formula, symmetry, case, method, remark, result
"Al(N(CH3)2)2F → Al(N(CH3)2)F + N(CH3)2 (all species adsorbed, Ni2Al3(10-11), Al termination)", -, -, harmonic transition-state theory on optB88-vdW//rev-vdW-DF2, the same calculation in rev-vdW-DF2 missed its lab check on barriers, "log10(k_1/s⁻¹), forward step, T = 200 °C 4.0; log10(k_1/s⁻¹), forward step, T = 300 °C 5.6; log10(k_1/s⁻¹), forward step, T = 400 °C 6.8; 300 °C reverse rate constant per site at unit coverages, log10(k/s⁻¹) 7.7; log10 γ at 300 °C, γ = reaction probability per gas-surface collision 0.0"
carbon, Fd-3m, "S(C)–S(C) pair, charge -1, Cs symmetry", HSE06 at r2SCAN's lattice, -, mean separation of the defect's sulfur atom from 2 neighbouring carbon atoms 1.653 angstrom
c-elemental silicon, -, "Ba(Si), charge +1, 1 unpaired electron, Ba relaxed off the site, no free-carrier scattering, 1e20 defects/cm³", HSE06 (partly with r2SCAN force constants) + T-matrix and Boltzmann transport, "the same calculation in r2SCAN missed its lab check on dopants that give free carriers; leaves out scattering by the defect's spin or reorientation; from a small supercell, whose images affect the defect strongly; rough, as an atom is too loosely held to be harmonic", decrease in the lattice contribution to the thermal conductivity at 300 K 79 %; additional thermal resistivity at 300 K 21 m K/kW
tetragonal rutile stannic oxide, -, "Ru(Sn), charge 0, spin 1, about D2h symmetry", DD-PBE0 on HSE06 geometries, -, spin population summed over all O atoms 0.43 electrons; spin population summed over all Ru atoms 1.56 electrons; spin population summed over all Sn atoms 0.00 electrons
α-Ga2O3 (R-3c) with Zr on 1.56% of the Ga sites (6.5×10²⁰ cm⁻³), -, "periodic array of neutral dopants, at the undoped r2SCAN lattice, no spin-orbit coupling", TASK on r2SCAN geometries, the same calculation in HSE06 missed its lab check, calculated band gap change of the undoped host at the same electron concentration in a jellium background -0.018 eV; Drude effective mass of the pure host with as many conduction electrons on a homogeneous positive background 0.387 mₑ; unscreened plasma frequency of the undoped host with the same number of electrons in a jellium background 1.52 eV
ruthenium metal, P63/mmc, "W solute atom at the (0001) surface, unreconstructed, with the B step (close-packed, with a triangular microfacet), on the vicinal (01-19) surface with terraces 10.5 Å wide on average, between A and B steps in turn, one W per 8.1 Å of step, with W as an adatom on the terrace, in an hcp hollow", r2SCAN+rVV10 on rescaled PBEsol geometries, -, W magnetic moment 0.0 μ_B
Si vacancy containing added H near the interface of HfO2 with the (001) face of Si, -, "3.1 Å into the Si from interface 1, the upper (001) face of Si against HfO2", HSE06 hybrid DFT, one site in one model; includes a wider rearrangement of the stack; not checked against measurements, "E_bind of H (isolated-atom reference, positive = stable against loss of the atom), same charge 0 with and without the atom 2.59 eV"
solid Nb(C5H15N2Si)(NtBu)(NMe2)2 (C5H15N2Si has SMILES CN(C)[N-][Si](C)(C)C), -, "molecular crystal, space group P21/c, 8 formula units per primitive cell, hypothetical packing copied from the Ta analogue", r2SCAN+rVV10//rev-vdW-DF2, the same calculation in rev-vdW-DF2 missed its lab check on differences between like compounds, "static energy of sublimation ΔE_sub, phonons and molecular vibrations excluded 116.9 kJ mol⁻¹; latent heat of sublimation at 298 K, estimated by subtracting 2RT from the static energy 112.0 kJ mol⁻¹"
amorphous In-Ga-Zn oxide (In:Ga:Zn = 4:1:1), -, "In atom (bonded to 5 O; 2.61 Å from the defect) at an O vacancy holding one H (charge +1; as H on metal; the missing O was bonded to 2 In and 1 Ga; nearest metals Ga at 1.7 Å, In at 2.4 Å, In at 2.6 Å, In at 3.3 Å and In at 3.6 Å)", LAK on r2SCAN geometries, "such values missed their lab check, which had only other elements; a learned potential made the glass; the sign means little, as η is near 1", quadrupole coupling constant C_Q of ¹¹⁵In 224 MHz
non-crystalline In-Ga oxide of metal composition In:Ga = 1:2, -, "O atom (bonded to 2 In and 1 Ga; 2.91 Å from the defect) at an O vacancy (charge 0; the missing O was bonded to 3 Ga; nearest metals Ga at 1.5 Å, In at 2.2 Å, Ga at 2.8 Å, Ga at 2.9 Å and Ga at 3.4 Å)", r2SCAN meta-GGA, not checked against measurements; a learned potential made the glass; with the core hole its sign may differ, initial-state O 1s core-level shift (CLS) from the mean O binding energy in the defect-free film -0.30 eV; initial-state O 1s core-level shift (CLS) from the same atom's binding energy in the pristine structure -0.12 eV
F on O's site in amorphous Ga-Zn oxide (Ga:Zn = 1:2), -, -, HISS, a learned potential made the glass; not checked against measurements, "standard deviation over sites of the Fermi level, counted upwards from the conduction band minimum, at which the ion takes two electrons and parts into a neutral O vacancy and a distant ion (charge +1) 0.25 eV"
a single Si adatom on bare NiAl(110), -, -, transition-state theory on RPBE with r2SCAN+rVV10's prefactor, the same calculation in r2SCAN+rVV10 missed its lab check on barriers, k_hop per path along the easiest direction (T = 25 °C) 93000 s⁻¹; k_hop per path along the easiest direction (T = 100 °C) 3.6e+06 s⁻¹; k_hop per path along the easiest direction (T = 250 °C) 2.3e+08 s⁻¹; k_hop per path along the easiest direction (T = 400 °C) 2.3e+09 s⁻¹
the gas-phase reaction Hf(MeCp)2(CH3)2 + Si(OH)2(OSiH3)2 → Hf(OSi(OH)(OSiH3)2)(MeCp)2(CH3) + CH4, -, second reactant: a molecular model of a geminal silanol; surface modeled: silica, r2SCAN-D4//ωB97X-D3(BJ), not checked against measurements, activation enthalpy ΔH‡ at 298 K for the singlet pathway from isolated reactants -5.1 kJ mol⁻¹
hydroxylated α-Al2O3(0001) (15.3 bridging OH/nm²), -, "N atom (in a molecule with no bond to the surface; bonded to 2 C and Hf; accepting an H bond from O; one of 4 alike) of intact adsorbed Hf(NEtMe)4, coverage 0.73 per nm²", r2SCAN ΔSCF on r2SCAN+rVV10 geometries, "its lab check passed, but had no case like this", "E_B(N 1s) (adsorbate-free surface E_vac = 0, calibrated to one experimental line) 402.23 eV"
o-hafnium dioxide, Pca21, "Si(Hf)–V(O) pair, charge -3, spin 1/2, on the O site with 3 Hf at a mean 2.10 Å, about C1 symmetry, nucleus: Hf with 7 O at 2.06 to 2.26 Å, 5.48 Å from the atom with the most spin", r2SCAN on HSE06 geometries, "hardly checked against measurements for such a metal; the electron may be partly the host's own; the orbital term is left out, and may be large; the isotropic part lacks core polarization", Hf-177 isotropic HFCC 19.9 MHz; dipolar ¹⁷⁷Hf hyperfine coupling constant T (A∥ = a_iso + 2T) 0.64 MHz
non-crystalline Ga-Zn oxide of metal composition Ga:Zn = 1:1, -, "O atom (bonded to 2 Ga and 1 Zn; 3.62 Å from the defect) at an O vacancy (charge 0; the missing O was bonded to 3 Ga; nearest metals Ga at 1.6 Å, Ga at 1.7 Å, Ga at 2.4 Å, Zn at 3.0 Å and Zn at 3.4 Å)", LAK on r2SCAN geometries, such values missed their lab check; a learned potential made the glass, C_Q(¹⁷O) -3.04 MHz
a shorted capacitor of tetragonal (P4mm) PbTiO3 (001) between Fe(001) electrodes, -, "17 cation planes thick, ending in TiO2, bcc Fe strained to fit the film, abrupt single-domain model", r2SCAN+rVV10, not checked against measurements, out-of-plane strain ε_33 at the film's midplane (reference: bulk at the same in-plane lattice) -1.1 %; bulk value of the average out-of-plane cation–anion polar shift 0.41 angstrom
O interstitial near the amorphous SiO2/amorphous InGaZnO4 interface, -, "1.2 Å into the amorphous InGaZnO4 from interface 1, bonded to 1 In + 1 O at charge +2, bonded to 2 Ga + 1 In at charge -2", HSE06 hybrid DFT, one site in one model; the defect moves or rebonds away from this site, "net spin moment of the cell at charge 0 0.00 μ_B; distance from the O atom to its nearest bonded neighbor, Ga, in the 0 charge state 1.871 angstrom; atomic charge of O in the intrinsic atomic orbital basis, charge state 0 -0.88 e"
tantalum heminitride, P-31m, "Sb diffusion by exchange with a vacancy, on Ta's site, paired with a vacancy of Ta, rich limits set by the pure elements or spontaneous vacancies, ignoring other compounds", RPBE on r2SCAN geometries, the same calculation in r2SCAN missed its lab check; diffusion in real samples may be far faster, "activation energy of diffusion with equilibrium vacancies, Ta-rich 4.96 eV; activation energy of diffusion with equilibrium vacancies, N-rich 3.79 eV"
adsorbate-free W (110) facet, -, "surface W atom (bonded to 10 W, and to O of the adsorbate; level with the adsorbate-free surface's top heavy atom; one of 2 alike) beside the adsorbed product of the step H2O → OH* + H* (H2O dissociates at a bond to H), coverage 0.88 per nm²", r2SCAN ΔSCF on r2SCAN+rVV10 geometries, "its lab check passed, but had no case like this; the product may have lower forms", "W 4f7/2 BE (vs. E_F, one-point calibration to experiment) 31.27 eV; ΔBE(W 4f7/2) vs. the substrate peak -0.12 eV; W 4f7/2 core-level shift excluding final-state screening, relative to the same line of the substrate 0.05 eV; ΔBE_final(W 4f7/2) vs. substrate peak -0.17 eV"
reaction of Br2 with Se(GeH3)(GeH2OH) in water to give SeBr(GeH3) and GeH2Br(OH), -, "undissociated molecules at 1 mol/L in pure water, no explicit solvent", ωB97M-V/SMD//B3LYP-D4, checked against only a few measurements, ΔG at 25 °C -102.0 kJ mol⁻¹; ΔE_rxn (electronic) -97.3 kJ mol⁻¹
homogeneous gas reaction in which AlH(C2H5)2 and SiH4 swap ligands to yield AlH2(C2H5) and SiH3CH2CH3, -, -, PBE0-D3(BJ)//ωB97X-D3(BJ), not checked against measurements, Δ_rH(298 K) -3.6 kJ mol⁻¹
2H-tungsten(IV) selenide, -, "V(Se)–H(i) pair, 2H polytype, at the measured lattice, charge 0, Cs symmetry, local vibrational mode: the 2nd highest of 3, an asymmetric W-H-W stretch", RPBE, -, wave number within the harmonic approximation 1164 1/cm
a shorted capacitor of tetragonal (P4mm) KNbO3 (001) between VN(001) electrodes, -, "16 cation planes thick, ending in NbO2 below and KO above, rock-salt VN strained to fit the film, started as one domain, polarized toward the top interface, polarity named as it started", HSE06 band edges on the r2SCAN+rVV10 line-up, "this method missed its lab check; the film split into two opposed domains, so its polarization and field are only means; carriers spilled into the film in r2SCAN+rVV10, so barriers and fields reflect a pinned band edge, not the interface; rough, as the potential in the film isn't linear", φ_Bn at the interface where P points from the electrode into the film -0.11 eV; Φ_n (P pointing toward the interface) -0.46 eV; Schottky barrier for holes Φ_Bp (P away from the contact) 2.96 eV; Schottky barrier for holes Φ_Bp (P toward the contact) 3.31 eV
B diffusion along the coherent interface of Rh(111) with Ru(0001), -, "matched at 1:1 surface cells, rotated by 0°, Ru strained by -0.6% and -0.6%", r2SCAN meta-GGA, this method missed its lab check; an idealized interface, diffusion barrier of interstitial B along [-101] 2.08 eV; diffusion barrier of interstitial B along [1-21] 2.08 eV
gas-phase insertion MoCp2Cl2 + SiCl2 → Mo(SiCl3)Cp2Cl, -, -, r2SCAN-D4//ωB97X-D3(BJ), the same calculation in ωB97M-V missed its lab check on transition metals' reaction enthalpies, Δ_rH(298 K) -253.1 kJ mol⁻¹
"Cu(111) surface, no adsorbates or surface termination groups", -, "reaction CCTBA → CO* + C11H10Co2O5* (dissociative adsorption), 0.88 nm² cell", r2SCAN+rVV10, not checked against measurements; a bond of the adsorbed molecule has already changed, "adsorption energy before reaction, E(adsorbed) − E(separated) -1.39 eV"
"transition state 3 of the Si(OH)3-Ge(GeH3)3 + HF2⁻ reaction in water (Si–Ge scission pathway, cluster model of SiGe)", -, "3 further explicit waters, etchant at 1 mol/L, associative path; at this point: 3 H transfers", B3LYP-D4/C-PCM, -, Si–Ge distance to the leaving group 4.033 angstrom; unsigned wavenumber of the imaginary mode 1352 1/cm
initial complex formed between Ru(CO)3 and H2S in the gas phase before the oxidative-addition step that yields RuH(SH)(CO)3, -, singlet, PBE0-D3(BJ)//ωB97X-D3(BJ), not checked against measurements, ΔH_298 with respect to the isolated reactants -120.4 kJ mol⁻¹
amorphous HfO2 on amorphous InGa3Zn2O8, -, "O atom (bonded to 1 H at 0.96 Å, 1 Ga at 1.85 Å and 1 In at 2.34 Å; bonded to the added H; 3.4 Å into the amorphous InGa3Zn2O8 from the interface) at C on O's site with added H (charge +7; 2.9 Å into the amorphous InGa3Zn2O8 from the interface) in a stack", HSE06 ΔSCF, atoms' shifts narrowly missed their lab check; one small model of the interface; includes a wider rearrangement of the stack; an unsure alignment; atoms move off their sites, defect-induced shift in the O 1s binding energy of the same atom 2.74 eV
adsorbed cobalt cluster of 3 atoms on clean α-MoO3(010), -, "lowest form found, unreacted with the surface", rev-vdW-DF2, the same calculation in r2SCAN+rVV10 missed its lab check, "ΔE per atom relative to bulk metal 1.16 eV; per-atom atomisation energy of the adsorbed cluster into gas-phase atoms, leaving the clean slab 4.01 eV"
O interstitial near the amorphous ZrO2/amorphous Al2O3 interface, -, "0.2 Å into the amorphous Al2O3 from interface 2, bonded to 1 Al + 1 O + 2 Zr at charge 0, bonded to 1 Al + 2 Zr at charge -2", r2SCAN meta-GGA, one site in one model; shallow levels aren't counted, "preferred charge state for a Fermi level at the valence band top of amorphous ZrO2 0.00 e; equilibrium defect charge in the n-type limit, E_F = E_C of amorphous ZrO2 -2 e"